{"formula": "V2AlC", "sg": "P63/mmc", "case": "Cu on Al's site", "xc": "RPBE on r²SCAN geometries", "remark": "not checked against measurements", "defect formation energy of dissolved Cu, chemical potentials fixed by bulk Cu and bulk Al [eV]": 0.82}
{"formula": "C6H6O7²⁻(aq)", "case": "singlet, closed by a hydrogen bond from an acidic OH to another of its oxygens, protonated at alcohol O and carboxyl O; ligand, in any protonation state: citrate", "xc": "B3LYP-D4/C-PCM with 12 explicit outer waters", "⟨nHB⟩ donated to outer-shell waters": 0.0, "mean H-bond count with outer waters (solute as acceptor)": 9.7}
{"formula": "isolated Xe⁰–Hg⁰ atom pair", "case": "lowest electronic state found, unrestricted calculation", "xc": "scalar-relativistic r²SCAN", "⟨S²⟩ value at R = 2.6 Å": 0.00, "⟨S²⟩ value at R = 2.8 Å": 0.00, "⟨S²⟩ value at R = 3 Å": 0.00, "⟨S²⟩ value at R = 3.25 Å": 0.00, "⟨S²⟩ value at R = 3.5 Å": 0.00, "⟨S²⟩ value at R = 3.75 Å": 0.00}
{"formula": "GeAsSe", "sg": "Pnna", "case": "interstitial Cl", "xc": "G0W0 from r²SCAN + r²SCAN+rVV10 relaxation energies", "remark": "a lower state may be missing; not converged with the cell's size; not checked against measurements", "ε(−1/+1) − Ev [eV]": 1.43}
{"formula": "aqueous conversion of [Fe(C6H4O2)(H2O)4] (octahedral, quintet, ligand bound by 2 phenolic O) to [Fe(C6H4O2)(H2O)3] (trigonal bipyramidal, quintet, ligand bound by 2 phenolic O)", "case": "balanced by liquid water; ligand, in any protonation state: catecholate", "xc": "r²SCAN-D4/SMD//B3LYP-D4 with no outer waters", "remark": "not checked against measurements", "ΔG° at 25 °C [kJ mol⁻¹]": 6.0}
{"formula": "Zr-doped anatase TiO2 (1 Zr replacing Ti per 8 f.u.)", "case": "(001)-oriented film under 0% biaxial strain, space group P-42m, axes of the ideal anatase cell with a ≤ b", "xc": "DFT-PBEsol", "remark": "not checked against measurements", "lattice parameter a [Å]": 3.796, "b-axis lattice constant [Å]": 3.796, "lattice parameter c [Å]": 9.721, "volume per formula unit [Å^3]": 35.01}
{"formula": "wurtzite GaN", "sg": "P63mc", "case": "Li on Ga's site, charge +1, spin 3/2, about Cs symmetry, nucleus: Li with 4 N at 1.95 to 2.20 Å, part of the defect, 2.13 Å from the atom with the most spin", "xc": "PBEsol on HSE06 geometries", "remark": "a lower, rearranged state exists; the ground state is unsure", "⁷Li isotropic hyperfine coupling constant [MHz]": -5.32, "⁷Li dipolar hyperfine coupling T (A∥ = a_iso + 2T) [MHz]": -0.33, "⁷Li quadrupolar coupling constant CQ [MHz]": 0.14, "spin density integrated over the atom's Voronoi cell [electrons]": 0.058}
{"formula": "InN(0001) with adsorbed H", "case": "reaction GaH(g) + H* → GaH2* (insertion in a surface bond) at a surface In atom, θ(H) = 3/4, in-plane cell area 1.30 nm²", "xc": "transition-state theory on rev-vdW-DF2//r²SCAN+rVV10", "remark": "not checked against measurements", "base-10 logarithm of the rate constant (s⁻¹) at 400 °C, with the adsorbed state as the initial state": 6.4, "base-10 logarithm of the rate constant (s⁻¹) at 550 °C, with the adsorbed state as the initial state": 7.6, "base-10 logarithm of the rate constant (s⁻¹) at 700 °C, with the adsorbed state as the initial state": 8.4}
{"formula": "gaseous SiCl2(OSiH3)", "case": "name: dichloro(siloxo)silicon", "xc": "binary-encounter-Bethe (BEB) theory on Hartree-Fock orbitals with an ωB97M-V threshold", "remark": "not checked against measurements", "electron-impact total ionization cross section (TICS) at 10 eV [Å²]": 0.144, "electron-impact total ionization cross section (TICS) at 12 eV [Å²]": 0.365, "electron-impact total ionization cross section (TICS) at 15 eV [Å²]": 1.51, "electron-impact total ionization cross section (TICS) at 20 eV [Å²]": 4.68, "electron-impact total ionization cross section (TICS) at 30 eV [Å²]": 9.29, "electron-impact total ionization cross section (TICS) at 50 eV [Å²]": 13.0}
{"formula": "polar orthorhombic (Pca21) HfO2 with Al on 6.25% of the cation sites and compensating vacancies on 1.56% of the O sites", "case": "stress-free, one quasi-random Hf30Al2O63 cell, single domain, axis 1 the long one and 3 along the polarization as counted from fluorite", "xc": "DFT-PBEsol", "remark": "not checked against measurements", "e33 piezoelectric coefficient [C m⁻²]": -1.45, "e31 piezoelectric coefficient [C m⁻²]": -1.97, "e32 piezoelectric coefficient [C m⁻²]": -1.62, "e15 piezoelectric coefficient [C m⁻²]": -0.42, "e24 piezoelectric coefficient [C m⁻²]": 0.85}
{"formula": "Cu (111), bare", "case": "reaction CHO2* + H2O → HCOOH + OH* at a full inhibitor layer of HCOOH (bound by HCOOH → CHO2* + ½ H2; 6.7 per nm²), 1.48 nm² periodic slab, gas held at 10 Pa", "xc": "transition-state theory on rev-vdW-DF2//r²SCAN+rVV10", "remark": "r2SCAN+rVV10 missed its lab check on layers' densities and losses; includes a rearrangement of the surface", "log10 of the net turnover frequency in s⁻¹ at 150 °C, neglecting competing reactions": 2.9, "log10 of the net turnover frequency in s⁻¹ at 250 °C, neglecting competing reactions": 2.6, "log10 of the net turnover frequency in s⁻¹ at 350 °C, neglecting competing reactions": 2.3, "log10 of the net turnover frequency in s⁻¹ at 450 °C, neglecting competing reactions": 2.1}
{"formula": "rutile TiO2–SnO2 with (110) superlattice ordering", "case": "alternating 2 and 1 cation planes, relaxed to zero stress, space group P2/m, ideal rutile axes with a ≤ b, single-domain response at constant strain and 0 K", "xc": "r²SCAN+rVV10 with PBEsol's Born charges and ε∞", "remark": "this method missed its lab check; the rutile cell can't hold a distortion that may lower it; undoped rutile TiO2 comes out much too soft", "isotropic average of the static dielectric tensor": 145, "zero-frequency relative permittivity along the layer normal": 32.9, "static dielectric constant ε0 in the a direction": 30.0, "b-axis static dielectric constant": 27.8, "c-axis static dielectric constant": 376}
{"formula": "bare, unpassivated (0001) surface of the α polymorph of Al2O3", "case": "N atom (bonded to 2 C, and to Al of the surface) of intact adsorbed pyridine, at a coverage of 0.73/nm²", "xc": "r²SCAN ΔSCF on r²SCAN+rVV10 geometries", "remark": "not checked against measurements; less sure, as electrons probably drifted into a level that the hole pulls down", "core-level N 1s binding-energy shift (relative to N bonded to 2 C in gaseous pyridine) [eV]": 1.41, "final-state (screening) part of the N 1s shift (relative to N bonded to 2 C in gaseous pyridine) [eV]": -0.95}
{"formula": "SrHfO3 in its perovskite form", "case": "single-domain Pnma film, (001) epitaxy, isotropic in-plane strain 0%, pseudocubic b ≥ a, lattice vectors held fixed, 0 K", "xc": "r²SCAN+rVV10 with PBEsol's Born charges and ε∞", "remark": "not checked against measurements", "smallest principal component of the static permittivity tensor": 25.3, "second-largest principal static dielectric constant": 28.6, "highest principal value of the static permittivity tensor": 29.0}
{"formula": "Pb3Lu", "sg": "Pm-3m", "case": "at the r2SCAN equilibrium geometry", "xc": "DFT-HSE06", "ballistic-limit conductance per cross-sectional area, current crossing the (001) plane [×10¹⁵ S/m²]": 0.772, "ballistic-limit conductance per cross-sectional area, current crossing the (110) plane [×10¹⁵ S/m²]": 0.754, "ballistic-limit conductance per cross-sectional area, current crossing the (111) plane [×10¹⁵ S/m²]": 0.752}
{"formula": "interstitial fluorine in amorphous indium zinc oxide (In:Zn = 1:3)", "case": "mean over sites, EF = E_CBM, vs. ½F2", "xc": "DFT-HSE06", "remark": "a learned potential made the glass; not checked against measurements", "defect formation energy E^f[X^q] for q = -1 [eV]": -2.73}
{"formula": "monoclinic HfO2", "sg": "P21/c", "case": "Sn on Hf's site, charge +1, spin 1/2, about C1 symmetry, nucleus: O with 2 Hf at 2.05 to 2.08 Å and 1 Sn at 2.10 Å, 2.71 Å from the atom with the most spin", "xc": "PBEsol on HSE06 geometries", "isotropic part of the ¹⁷O hyperfine tensor [MHz]": -2.97, "A_dip(¹⁷O) (A∥ = A_iso + 2A_dip) [MHz]": -10.4, "¹⁷O quadrupole coupling constant [MHz]": -1.11, "spin density integrated over the atom's Voronoi cell [electrons]": 0.065}
{"formula": "wurtzite AlN", "sg": "P63mc", "case": "W_Al", "xc": "r²SCAN with HSE06 band edges", "no-phonon line energy for electron trapping by the defect in charge state +2 [eV]": 3.27, "relaxation energy for electron capture in charge state +2 [eV]": 0.77, "avg. phonon energy (e⁻ capture at q = +2) [meV]": 97, "lower bound on the HR factor for electron capture at charge +2": 8.0, "classical barrier for nonradiative electron capture in the +2 charge state [eV]": 2.03, "emission bandwidth at 300 K for electron capture by a center of charge +2 [eV]": 0.66}
{"formula": "near-surface diffusion of O deeper into Al/Rh-terminated RhAl(110)", "case": "5.3 at./nm² of adsorbed O (4 per simulation cell), weakest-bound atom migrating from the shallower (≤ 2.15 Å) to the deeper (2.15–4.3 Å) subsurface region, most stable site in each, others as surface spectators", "xc": "BEEF-vdW + harmonic transition-state theory on rescaled rev-vdW-DF2 geometries and vibrations", "remark": "not checked against measurements", "log₁₀(k/s⁻¹) at 200 °C": -3.1, "log₁₀(k/s⁻¹) at 300 °C": -0.3, "log₁₀(k/s⁻¹) at 400 °C": 1.6}
{"formula": "Ge", "sg": "Fd-3m", "case": "in tension along [111], other stresses relaxed", "xc": "DFT-PBEsol", "true stress σ at a tensile strain of 15% [GPa]": 13.2, "true stress σ at a tensile strain of 17.5% [GPa]": 13.6, "true stress σ at a tensile strain of 18.7% [GPa]": 13.7, "true stress σ at a tensile strain of 20% [GPa]": 13.6, "true stress σ at a tensile strain of 22.5% [GPa]": 13.3}
{"formula": "amorphous Si4O5N2 network", "case": "reaction Si-N + NH3 → Si-NH2 + H-N of one molecule with one Si-N bond, single representative site, d(Si–N) = 1.71 Å, attacked Si coordination: 1 O + 3 N, leaving N coordination: 3 Si, ∠Si–N–Si = 113° and 119° to the breaking bond", "xc": "rev-vdW-DF2 on r²SCAN+rVV10 geometries", "remark": "barely checked against measurements; a learned potential made the glass; probably about 0.2 eV too low, to judge by coupled cluster on molecules; the attacked bond doesn't fully break", "ΔE‡ (relative to the separated gas molecule and glass) [eV]": 1.98}
{"formula": "ZrHfO4", "sg": "Pc", "case": "Va_O, polar orthorhombic phase, Hf and Zr in alternate (001) planes, charge +1, spin 1/2, on the O site with 1 Hf and 2 Zr at a mean 2.11 Å, about C1 symmetry, nucleus: O with 2 Hf at 2.05 to 2.14 Å and 1 Zr at 2.13 Å, 3.21 Å from the atom with the most spin", "xc": "DFT-HSE06", "spin-up minus spin-down p occupation in the atom's PAW sphere [electrons]": 0.018}
{"formula": "bare Ag(111)", "case": "ordered monolayer of the carboxylic acid C9H18O2 (R-COOH → RCOO* + ½ H2, R = octyl), 5.56 molecules per nm², 2 per cell", "xc": "r²SCAN+rVV10 on rev-vdW-DF2 geometries", "remark": "not checked against measurements", "ΔE_rxn per molecule (vs uncoated surface + gas, negative if favourable) [eV]": -1.12, "Φ_bare [eV]": 4.53}
{"formula": "low-density non-crystalline InGaZnO4 (mass density 5.24 g/cm³)", "case": "O atom (neighbours Ga at 1.85 Å (which has 4 O), Ga at 1.88 Å (4 O), In at 2.23 Å (5 O); 2.75 Å from the defect) at interstitial H (charge -1; as H on metal; nearest metals In at 1.7 Å, Ga at 2.7 Å, Zn at 3.0 Å, Zn at 3.3 Å and Ga at 3.5 Å)", "xc": "LAK on r²SCAN geometries", "remark": "such values missed their lab check; a learned potential made the glass; usually not the lowest form at this charge", "¹⁷O quadrupolar coupling constant C_Q [MHz]": 5.29, "asymmetry parameter η of the electric field gradient tensor": 0.66}
{"formula": "reaction Ru(Me-amd)* + O* → Ru(CH3NC(CH2)NCH3)* + OH* on Ru(10-11)", "case": "Me-amd: N,N'-dimethylacetamidinate", "xc": "harmonic transition-state theory on r²SCAN+rVV10//rev-vdW-DF2", "remark": "the same calculation in rev-vdW-DF2 missed its lab check on barriers; the barrier may be too low, as DFT didn't follow the whole path", "log10 of the site-normalized forward rate constant in s⁻¹ at unit coverages, 200 °C": 2.5, "log10 of the site-normalized forward rate constant in s⁻¹ at unit coverages, 300 °C": 4.3, "log10 of the site-normalized forward rate constant in s⁻¹ at unit coverages, 400 °C": 5.6, "log10 of the reverse reaction rate per site in s⁻¹ at unit coverages and 300 °C": 5.8}
{"formula": "Ga6Y", "sg": "P4/nbm", "case": "at the r2SCAN equilibrium geometry", "xc": "r²SCAN + Boltzmann transport with a constant relaxation time", "remark": "this method missed its lab check on Hall coefficients for a constant mean free path; so anisotropic that a polycrystal's value can lie far from the mean", "ordinary RH at 295 K (H ∥ a, low-field limit, negative if electron-like) [×10⁻¹⁰ m³/C]": -4.49, "low-field ordinary RH (295 K, H ∥ c) [×10⁻¹⁰ m³/C]": 0.447, "295 K ordinary Hall coeff. (low field, avg. over directions, − for electrons, + for holes) [×10⁻¹⁰ m³/C]": -2.84}
{"formula": "the second transition state in the aqueous cleavage of the Si-O bond of Si(NH2)(OH)2-OSiH3 (a cluster model of silicon oxynitride) by H3PO4", "case": "3 further explicit waters, etchant at 1 mol/L, associative path; at this point: H transfer", "xc": "ωB97M-V/SMD//B3LYP-D4", "bond order (Wiberg) of the Si–O linkage to the departing fragment": 0.41, "intrinsic atomic orbital partial charge on the central silicon atom [e]": 1.87, "IAO charge on the leaving O [e]": -0.88}
{"formula": "splitting of a free AuCl(CO) molecule into neutral Au(CO) and Cl fragments", "xc": "r²SCAN-D4//ωB97X-D3(BJ)", "remark": "not checked against measurements", "D_0 [eV]": 4.68}
{"formula": "isolated C⁰–Os⁰ atom pair", "case": "lowest electronic state found, relative to the separated-atom limit", "xc": "scalar-relativistic PBE0", "remark": "not checked against measurements", "potential energy of interaction with the atoms 0.2 Å apart [eV]": 7203.5, "potential energy of interaction with the atoms 0.25 Å apart [eV]": 4405.3, "potential energy of interaction with the atoms 0.3 Å apart [eV]": 2876.0, "potential energy of interaction with the atoms 0.35 Å apart [eV]": 1938.6, "potential energy of interaction with the atoms 0.4 Å apart [eV]": 1339.8, "potential energy of interaction with the atoms 0.45 Å apart [eV]": 951.1}
{"formula": "a-In–Ga–Zn–O with cation ratio In:Ga:Zn = 5:1:6", "case": "O atom (bonded to 1 Ga and 2 Zn; to 1 In, 1 Ga and 1 Zn without the defect; 3.59 Å from the defect) at interstitial H (charge -1; as a hydroxyl; nearest metals In at 2.6 Å, Zn at 2.6 Å, In at 2.7 Å, Zn at 2.7 Å and In at 2.8 Å)", "xc": "LAK on r²SCAN geometries", "remark": "such values missed their lab check; a learned potential made the glass; the structure isn't a minimum in HSE06; it may ionize in a larger cell; metals trap two of the electrons, and in HSE06 such forms are almost never as stable as charge +1", "¹⁷O quadrupolar coupling constant C_Q [MHz]": 3.78}
{"formula": "gas-phase reaction Al(dmap)Cl2 → Al(CH3N(CH2)CH3)Cl2 + CH3CHO", "case": "dmap: 1-dimethylamino-2-propoxide", "xc": "CCSD(T)//PBE0-D3(BJ)", "remark": "the same calculation in ωB97M-V missed its lab check on main-group barriers; the saddle lies below the separated products", "single-step activation enthalpy at 298 K [kJ mol⁻¹]": 269.9}
{"formula": "Ti(NMe2)4 adsorbed on a free monolayer of MoS2, with one top S in 16 missing", "case": "coverage 0.72 per nm², intact", "xc": "RPBE-D3//r²SCAN+rVV10", "remark": "not checked against measurements; the gap nearly closes, so it's sensitive to the cell and method", "E_ads (negative for stable adsorption) [eV]": -0.88}